Simulation summary

Calculations on Sn3Se5Te (R3) with N12 yield an electron effective mass of 0.29 m₀.

Calculations on Hf2SnS5Se (P3m1) (+3% biaxial strain in the (0001) plane, other dimensions held) with TASK yield an electron effective mass of 0.63 m₀.

With TM, we obtain for Al3N2As (#36) ((001) in-plane biaxial strain of +0.75%) an electron effective mass of 0.34 m₀.

With r2SCAN, we obtain for CsRb2CdF5 (Immm) (-0.75% biaxial strain in the (100) plane) an electron effective mass of 0.50 m₀.